compound, system, theory, remark, "Co 2p3/2 binding energy (referenced to the Fermi level, calibrated to one measured line) [eV]"
Co(0001) (clean surface), "surface Co atom (bonded to H and 9 Co, and to Si of the adsorbate; 0.1 Å above the adsorbate-free surface's top heavy atom; one of 4 alike) beside reacted Si2H6 (split into H4Si2 (on Co) and 2 × H (on Co)), surface concentration Γ = 1.19 nm⁻²", RPBE ΔSCF on r2SCAN+rVV10 geometries, "its lab check passed, but had no case like this; its calibration, in a metal, may not carry over; other products may be lower; about the mean of a spin-split line", 778.26
"CoSi₂(111) (bare, Si-Co-Si termination)", "surface Co atom (bonded to 7 Si, and to C of the adsorbate; 0.2 Å below the adsorbate-free surface's top heavy atom) beside intact adsorbed Mo(CO)6, surface concentration Γ = 0.91 nm⁻²", RPBE ΔSCF on r2SCAN+rVV10 geometries, "its lab check passed, but had no case like this; its calibration, in a metal, may not carry over; at best metastable, as a reacted form is lower", 779.00